Relaxed structures from a DFT study of interstitial Li at the In core of the 30° Shockley partial in InP (F-43m)

They can include metastable forms and reference structures, such as a clean host or a free molecule. Learned potentials proposed many of the starting structures, and made any amorphous part.

The defect in the dipole's cell (In288LiP288, charge +1), relaxed in r2SCAN:
577
Lattice="22.3452 -20.4671 0.9988 21.172 20.4671 -0.9253 0 0 16.707" pbc="T T T"
P 13.006 9.791 -0.406
P 27.512 9.78 -0.254
In 15.436 10.629 -0.275
In 29.906 10.649 -0.338
P 17.894 6.388 -0.228
P 25.138 6.375 -0.195
In 20.311 7.228 -0.192
In 27.538 7.229 -0.248
P 20.284 9.782 -0.206
In 22.696 10.63 -0.201
P 15.469 13.191 -0.247
P 22.7 13.185 -0.161
In 17.893 14.04 -0.17
In 25.104 14.037 -0.196
In 25.201 3.823 -0.129
P 17.968 16.598 -0.075
P 25.131 16.591 -0.112
In 20.392 17.469 -0.054
In 15.857 0.443 0.034
In 22.932 0.412 0.022
P 13.521 -0.479 0.14
In 27.987 -2.999 0.241
In 13.548 -3.034 0.294
P 30.529 -7.228 0.392
P 32.979 -3.739 0.374
In 11.177 -6.565 0.486
In 32.95 -6.327 0.482
P 11.226 -4.051 0.496
P 8.737 -7.279 0.622
In 6.347 -3.004 0.741
In 35.426 -2.93 0.851
P 6.395 -0.441 0.875
In 4.062 0.47 0.996
P 42.967 -0.441 1.103
In 40.575 0.424 1.171
P 4.408 3.004 1.248
P 35.627 -0.397 1.284
In 6.86 3.834 1.307
P 6.922 6.391 1.422
In 35.947 3.896 1.532
P 9.976 -0.637 1.633
P 35.975 6.444 1.564
In 9.36 7.206 1.617
P 11.892 2.923 1.718
P 33.543 3.128 1.721
In 31.141 7.309 1.724
P 31.129 9.847 1.737
In 11.795 10.672 1.663
In 14.302 3.827 1.844
P 14.244 6.384 1.763
P 28.766 6.383 1.822
P 16.655 9.786 1.824
In 26.309 10.63 1.843
P 26.43 2.965 1.95
In 28.823 3.828 1.9
P 21.523 6.376 1.904
In 16.668 7.228 1.851
In 23.931 7.226 1.895
P 23.903 9.78 1.884
In 19.074 10.632 1.881
P 19.093 13.19 1.921
P 26.305 13.184 1.878
In 21.507 14.044 1.937
P 31.279 -0.464 1.991
P 19.18 2.975 1.953
In 21.59 3.822 1.97
P 21.568 16.602 2.031
In 23.979 17.469 2.003
P 24.166 -0.446 2.109
In 12.244 0.412 2.143
In 19.343 0.426 2.133
In 26.56 0.41 2.08
P 16.943 -0.427 2.184
P 19.531 -17.483 2.3
In 21.939 -16.619 2.252
P 22.006 -14.061 2.337
In 24.423 -13.211 2.342
In 21.994 -6.394 2.34
P 21.925 -3.839 2.263
In 17.1 -2.979 2.3
In 24.337 -2.997 2.272
In 33.521 0.654 2.338
In 17.208 -13.188 2.402
P 24.445 -10.652 2.373
P 17.204 -10.635 2.428
In 19.613 -9.792 2.377
In 26.865 -9.81 2.418
P 26.855 -7.25 2.386
P 19.583 -7.237 2.359
In 14.753 -6.401 2.45
P 14.707 -3.846 2.409
P 29.23 -3.844 2.359
In 31.652 -2.97 2.403
In 29.277 -6.404 2.462
In 9.962 -3.101 2.479
P 31.728 -10.685 2.561
In 12.377 -9.812 2.571
P 12.357 -7.265 2.611
P 34.164 -7.218 2.599
In 7.532 -6.433 2.719
In 36.6 -6.402 2.828
P 7.559 -3.883 2.778
In 7.827 0.431 2.805
P 36.662 -3.841 2.921
In 39.111 -3.01 3.019
P 2.978 -0.439 3.104
P 39.376 -0.461 3.24
In 0.59 0.435 3.164
In 36.989 0.372 3.355
P 8.136 2.931 3.378
P 37.108 2.957 3.58
In 10.593 3.726 3.746
P 10.585 6.31 3.728
In 34.779 7.276 3.67
In 32.383 3.995 3.826
P 32.348 6.52 3.802
In 13.001 7.214 3.833
P 13.006 9.787 3.771
In 29.922 10.667 3.838
In 27.554 7.235 3.918
P 27.525 9.789 3.918
In 15.431 10.636 3.902
P 15.457 13.199 3.928
P 15.525 2.971 3.97
P 30.043 2.964 3.963
In 17.951 3.818 4.027
In 25.218 3.823 4.036
P 17.887 6.374 3.951
P 25.152 6.378 3.977
In 20.305 7.223 3.987
P 20.286 9.78 3.97
In 22.699 10.634 3.976
P 22.716 13.192 4.015
In 17.883 14.04 4.011
In 25.124 14.052 3.981
In 30.118 0.383 4.108
P 22.817 2.969 4.061
P 17.947 16.598 4.114
P 25.192 16.613 4.063
In 20.368 17.464 4.128
P 27.73 -0.456 4.195
P 20.577 -0.438 4.207
In 15.657 0.427 4.235
In 22.968 0.418 4.189
P 23.132 -17.474 4.338
In 25.553 -16.612 4.343
In 20.717 -2.99 4.346
In 18.327 -16.626 4.401
P 25.629 -14.055 4.435
In 20.801 -13.208 4.431
P 23.207 -7.244 4.436
P 18.316 -3.84 4.38
P 25.561 -3.849 4.378
In 27.978 -3.001 4.421
P 13.219 -0.434 4.369
P 18.392 -14.064 4.476
In 28.054 -13.21 4.502
P 20.813 -10.648 4.464
P 28.091 -10.647 4.518
In 16.005 -9.796 4.528
In 23.228 -9.802 4.458
P 15.975 -7.246 4.52
In 18.378 -6.394 4.45
In 25.626 -6.406 4.463
P 32.993 -3.735 4.545
In 13.475 -2.984 4.476
P 13.603 -10.651 4.625
In 30.519 -9.8 4.63
P 30.533 -7.225 4.568
In 11.114 -6.355 4.674
In 32.954 -6.32 4.66
P 11.057 -3.765 4.69
P 8.731 -7.25 4.8
In 6.434 -2.997 4.909
In 35.461 -2.973 5.02
P 6.741 -0.438 4.998
In 4.296 0.429 5.138
In 33.598 0.653 5.136
P 42.886 -0.444 5.293
In 40.499 0.427 5.374
P 4.446 2.983 5.414
P 35.841 -0.473 5.485
In 6.884 3.818 5.464
P 6.933 6.38 5.585
In 35.96 3.899 5.68
P 35.981 6.445 5.743
In 9.364 7.205 5.786
In 11.796 10.671 5.839
P 11.84 2.888 5.926
P 33.572 3.102 5.872
P 14.229 6.361 5.945
In 31.138 7.305 5.905
P 31.128 9.845 5.915
In 14.272 3.797 6.032
In 28.81 3.833 6.028
P 28.759 6.39 6
In 16.656 7.217 6.026
P 16.649 9.778 5.997
In 26.31 10.619 6.017
P 19.192 2.975 6.126
P 26.418 2.967 6.129
In 21.603 3.822 6.142
P 21.527 6.375 6.078
In 23.937 7.221 6.066
P 23.903 9.775 6.06
In 19.071 10.626 6.056
P 19.096 13.184 6.092
P 26.299 13.172 6.06
In 21.509 14.044 6.107
P 31.471 -0.388 6.173
P 21.576 16.602 6.194
In 23.985 17.478 6.159
P 16.964 -0.436 6.28
P 24.144 -0.448 6.299
In 19.357 0.425 6.266
In 26.531 0.413 6.267
In 21.928 -16.615 6.432
P 21.922 -3.84 6.449
P 19.518 -17.481 6.479
P 22.002 -14.057 6.515
In 24.416 -13.2 6.521
P 24.446 -10.642 6.549
P 19.58 -7.237 6.544
In 21.992 -6.396 6.521
P 14.708 -3.856 6.535
P 29.258 -3.819 6.529
In 17.099 -2.988 6.455
In 24.333 -2.998 6.452
In 17.212 -13.186 6.576
P 17.204 -10.634 6.613
In 19.613 -9.791 6.558
In 26.869 -9.8 6.597
P 26.865 -7.238 6.562
In 14.758 -6.41 6.606
In 29.289 -6.384 6.636
In 31.68 -2.916 6.569
In 12.101 0.404 6.564
P 31.729 -10.687 6.735
In 12.375 -9.82 6.705
P 12.359 -7.274 6.7
P 34.163 -7.222 6.775
In 7.525 -6.447 6.909
In 9.926 -3.1 6.919
In 36.597 -6.406 7.017
P 7.527 -3.902 7
P 36.65 -3.847 7.126
In 39.09 -2.996 7.208
P 3.009 -0.427 7.191
In 7.682 0.449 7.232
In 0.614 0.436 7.279
P 39.315 -0.443 7.463
In 36.927 0.453 7.602
P 8.091 2.968 7.581
P 9.931 -0.628 7.743
P 37.105 3.007 7.762
In 34.766 7.287 7.84
In 10.561 3.746 7.942
In 32.365 3.913 7.95
P 10.575 6.325 7.907
P 13.006 9.791 7.949
P 32.355 6.462 7.963
In 12.996 7.218 8.011
In 29.906 10.647 8.014
P 15.555 2.976 8.141
P 30.003 2.999 8.128
P 17.894 6.388 8.125
In 27.547 7.218 8.097
P 20.284 9.782 8.147
P 27.514 9.773 8.099
In 15.435 10.629 8.078
P 15.468 13.191 8.104
In 30.167 0.45 8.188
P 22.812 2.966 8.244
In 17.967 3.837 8.195
In 25.216 3.819 8.216
P 25.143 6.373 8.158
In 20.312 7.228 8.16
In 22.697 10.629 8.151
P 22.7 13.184 8.192
In 17.893 14.04 8.182
In 25.105 14.036 8.156
P 25.131 16.591 8.241
P 27.78 -0.44 8.337
P 17.968 16.598 8.277
In 20.392 17.469 8.299
P 20.528 -0.434 8.391
In 15.857 0.443 8.387
In 22.929 0.412 8.37
P 23.14 -17.475 8.505
In 25.563 -16.614 8.501
In 20.698 -2.986 8.523
P 13.521 -0.479 8.493
In 18.337 -16.617 8.584
P 25.632 -14.057 8.601
In 20.803 -13.204 8.611
P 20.819 -10.647 8.641
In 23.233 -9.799 8.637
P 23.214 -7.242 8.613
In 18.363 -6.389 8.629
In 25.632 -6.399 8.637
P 18.292 -3.833 8.56
P 25.574 -3.841 8.552
In 13.548 -3.034 8.648
In 27.992 -2.987 8.585
P 18.395 -14.058 8.655
In 28.061 -13.223 8.668
P 28.092 -10.657 8.691
In 15.987 -9.792 8.705
P 15.954 -7.237 8.701
P 30.53 -7.231 8.744
P 32.98 -3.749 8.717
P 13.575 -10.626 8.801
In 30.518 -9.806 8.804
In 11.176 -6.566 8.84
In 32.951 -6.331 8.835
P 11.226 -4.051 8.85
P 8.736 -7.28 8.976
In 6.346 -3.003 9.095
In 35.42 -2.936 9.2
P 6.395 -0.441 9.229
In 4.062 0.47 9.35
P 42.967 -0.44 9.455
In 40.575 0.424 9.52
P 35.63 -0.401 9.632
P 4.409 3.005 9.602
In 6.86 3.835 9.661
P 6.922 6.391 9.776
In 35.938 3.892 9.868
P 35.971 6.44 9.912
P 9.976 -0.637 9.986
P 33.529 3.127 10.035
In 9.36 7.206 9.971
In 11.795 10.673 10.019
P 11.893 2.923 10.072
P 14.244 6.384 10.117
In 31.145 7.297 10.052
P 31.13 9.838 10.086
In 14.302 3.828 10.197
In 28.815 3.833 10.225
P 28.765 6.388 10.186
In 16.669 7.229 10.204
In 23.931 7.225 10.244
P 16.654 9.786 10.177
P 23.903 9.78 10.237
In 19.074 10.632 10.234
In 26.309 10.63 10.191
P 26.305 13.184 10.23
P 31.28 -0.473 10.293
P 19.181 2.975 10.305
P 26.427 2.966 10.314
In 21.591 3.822 10.318
P 21.522 6.376 10.256
P 19.093 13.19 10.274
In 21.507 14.044 10.29
In 26.553 0.41 10.405
P 21.568 16.602 10.384
In 23.979 17.469 10.356
P 16.943 -0.427 10.538
P 24.161 -0.447 10.457
In 12.245 0.412 10.496
In 19.342 0.426 10.485
In 21.939 -16.619 10.607
P 21.924 -3.84 10.616
In 24.336 -2.998 10.621
In 33.514 0.658 10.644
P 19.53 -17.483 10.655
P 22.006 -14.061 10.691
In 24.423 -13.211 10.696
P 24.445 -10.652 10.726
In 19.611 -9.793 10.73
P 19.582 -7.238 10.712
P 26.855 -7.25 10.738
In 21.993 -6.395 10.693
P 29.23 -3.843 10.708
In 17.1 -2.98 10.653
In 31.654 -2.975 10.74
In 17.205 -13.19 10.752
P 17.202 -10.637 10.781
In 26.866 -9.81 10.77
In 14.752 -6.403 10.802
In 29.277 -6.404 10.812
P 14.707 -3.847 10.763
In 9.962 -3.101 10.832
P 31.728 -10.684 10.915
In 12.376 -9.815 10.921
P 12.356 -7.267 10.965
P 34.164 -7.216 10.955
In 7.531 -6.432 11.072
P 7.559 -3.882 11.132
In 36.601 -6.404 11.181
In 7.827 0.432 11.158
P 36.663 -3.843 11.27
In 39.112 -3.012 11.372
P 2.977 -0.439 11.457
In 0.59 0.436 11.517
P 39.381 -0.462 11.592
In 36.995 0.366 11.699
P 8.136 2.931 11.732
P 37.096 2.952 11.924
In 34.781 7.277 12.015
In 10.593 3.727 12.099
In 32.397 4.012 12.131
P 10.585 6.311 12.082
P 32.345 6.528 12.148
P 13.007 9.788 12.126
In 13.001 7.214 12.187
In 29.923 10.665 12.185
P 15.525 2.971 12.323
P 30.032 2.952 12.331
P 17.887 6.374 12.304
P 25.146 6.381 12.332
In 20.305 7.223 12.339
In 27.544 7.248 12.265
P 20.286 9.78 12.323
P 27.523 9.798 12.272
In 15.432 10.635 12.256
In 22.699 10.634 12.328
P 15.457 13.199 12.283
In 25.124 14.052 12.333
In 30.074 0.321 12.375
P 22.808 2.968 12.415
In 17.951 3.818 12.379
In 25.202 3.828 12.384
P 22.715 13.193 12.368
In 17.883 14.04 12.365
P 25.192 16.613 12.416
P 27.695 -0.473 12.535
In 22.966 0.417 12.539
P 17.947 16.598 12.468
In 20.368 17.463 12.481
P 20.576 -0.44 12.56
In 15.658 0.426 12.589
P 23.132 -17.474 12.692
In 25.553 -16.611 12.697
P 25.554 -3.855 12.731
P 18.315 -3.841 12.734
In 20.716 -2.991 12.699
P 13.219 -0.434 12.722
In 18.321 -16.628 12.753
P 18.388 -14.066 12.828
P 25.629 -14.054 12.789
In 20.798 -13.21 12.785
P 20.811 -10.651 12.817
In 23.226 -9.804 12.811
P 23.204 -7.247 12.789
In 18.377 -6.395 12.803
In 25.623 -6.412 12.816
In 13.475 -2.985 12.829
In 27.971 -3.017 12.768
In 28.054 -13.209 12.855
P 28.092 -10.646 12.871
In 16.004 -9.797 12.88
P 15.974 -7.247 12.873
P 30.534 -7.222 12.921
P 32.991 -3.723 12.898
P 13.602 -10.652 12.977
In 30.52 -9.798 12.984
In 11.114 -6.356 13.026
In 32.953 -6.317 13.014
P 11.057 -3.766 13.043
P 8.732 -7.252 13.151
In 6.434 -2.997 13.262
In 35.468 -2.986 13.374
P 6.74 -0.438 13.352
In 33.647 0.617 13.435
In 4.296 0.429 13.491
P 42.886 -0.444 13.647
In 40.499 0.428 13.728
P 35.871 -0.487 13.843
P 4.447 2.983 13.767
In 6.885 3.818 13.817
P 6.934 6.38 13.938
In 35.979 3.897 14.033
P 35.972 6.441 14.095
In 9.365 7.206 14.14
P 33.558 3.108 14.23
In 11.795 10.672 14.193
P 11.841 2.888 14.279
P 14.23 6.361 14.298
In 31.136 7.312 14.25
P 31.126 9.849 14.267
Li 31.276 2.138 14.423
In 14.272 3.796 14.386
In 28.751 3.873 14.388
P 21.524 6.376 14.432
P 28.751 6.414 14.354
In 16.657 7.217 14.379
In 23.932 7.224 14.42
P 16.65 9.777 14.35
P 23.901 9.778 14.413
In 19.071 10.626 14.409
In 26.306 10.624 14.37
P 19.096 13.184 14.446
P 26.298 13.176 14.413
P 31.446 -0.375 14.501
P 19.188 2.974 14.48
P 26.392 2.964 14.485
In 21.596 3.822 14.496
In 21.51 14.044 14.461
P 21.576 16.602 14.548
In 23.985 17.478 14.513
P 16.965 -0.437 14.634
In 19.358 0.425 14.621
In 26.525 0.411 14.619
P 24.14 -0.45 14.652
P 19.514 -17.481 14.831
In 21.926 -16.615 14.785
P 21.92 -3.842 14.803
In 17.1 -2.988 14.809
In 24.331 -3.001 14.805
P 22.001 -14.057 14.868
In 17.209 -13.19 14.929
In 24.416 -13.199 14.874
P 24.447 -10.641 14.902
In 19.611 -9.794 14.911
P 19.579 -7.239 14.897
P 26.867 -7.236 14.916
In 21.991 -6.398 14.875
P 14.708 -3.856 14.889
P 29.256 -3.812 14.884
In 31.683 -2.933 14.932
In 12.101 0.404 14.918
P 17.201 -10.637 14.966
In 26.87 -9.799 14.951
In 14.758 -6.409 14.96
In 29.292 -6.383 14.99
P 31.729 -10.685 15.089
In 12.376 -9.819 15.057
P 12.359 -7.273 15.053
P 34.163 -7.218 15.13
In 7.526 -6.447 15.261
In 9.926 -3.1 15.272
In 36.599 -6.408 15.372
P 7.527 -3.902 15.353
P 36.651 -3.849 15.484
P 3.008 -0.427 15.544
In 39.091 -2.997 15.562
In 0.614 0.436 15.634
In 7.682 0.449 15.586
P 39.317 -0.443 15.818
P 8.091 2.968 15.934
In 36.932 0.454 15.972
P 9.932 -0.628 16.097
P 37.1 3.008 16.122
In 34.781 7.301 16.201
In 10.561 3.746 16.296
P 10.576 6.324 16.261
P 32.356 6.513 16.324
In 32.412 3.992 16.384
In 12.997 7.218 16.364
P 15.554 2.976 16.496
P 30.025 2.994 16.464
In 30.14 0.394 16.611
P 22.803 2.965 16.598
In 17.966 3.837 16.551
P 27.753 -0.45 16.697
P 20.53 -0.434 16.745
P 23.14 -17.475 16.857
In 18.337 -16.616 16.938
In 25.562 -16.614 16.854
P 18.292 -3.832 16.913
P 25.569 -3.845 16.906
In 20.699 -2.986 16.878
P 18.393 -14.058 17.009
P 25.633 -14.057 16.954
In 20.803 -13.205 16.964
In 28.061 -13.222 17.022
P 28.092 -10.656 17.045
P 20.818 -10.647 16.994
In 23.232 -9.8 16.99
P 23.213 -7.243 16.966
In 18.364 -6.388 16.983
In 25.631 -6.402 16.992
In 15.991 -9.787 17.06
P 15.956 -7.233 17.055
P 13.579 -10.616 17.155
In 30.518 -9.805 17.158
